Simulation summary

Within HSE06, a defect pair of substitutional Mg on the Si site and a Si-on-C antisite in 4H-SiC (4H polytype, charge +1, spin 1/2, on the hexagonal site of Si and the quasi-cubic site of C, about Cs symmetry, nucleus: C with 4 Si at 1.88 to 1.90 Å, 3.24 Å from the atom with the most spin, mean of 2 alike) (remark: this charge is never the stable one) is found to have a ¹³C isotropic hyperfine parameter a_iso of 22.4 MHz, an axial component b of the carbon-13 hyperfine tensor (A∥ = a + 2b) of 6.31 MHz, a net unpaired spin inside the atomic Voronoi polyhedron of 0.061 electrons, an atomic s spin population ρs (PAW sphere) of 0.004 electrons and a p-projected spin magnetization within the atom's PAW sphere of 0.033 electrons.
Within DD-PBE0 on HSE06 geometries, a defect pair of substitutional Be and substitutional Mg in diamond (C) (charge +1, spin 1/2, about Cs symmetry, nucleus: C with 3 C at 1.47 to 1.51 Å and 1 Mg at 2.06 Å, 2.84 Å from the atom with the most spin) is found to have a ¹³C isotropic hyperfine parameter a_iso of -3.65 MHz, an axial component b of the carbon-13 hyperfine tensor (A∥ = a + 2b) of -11.0 MHz and a net unpaired spin inside the atomic Voronoi polyhedron of -0.098 electrons.